DFT results

When Y4Sb2PBi (P4/mmm) is calculated with LAK (remark: doubtful: it includes the strain energy of another functional's geometry), the formation energy referenced to the Pm-3m phases of Y4Sb3Bi and Y4P3Bi is 55.35 meV/atom.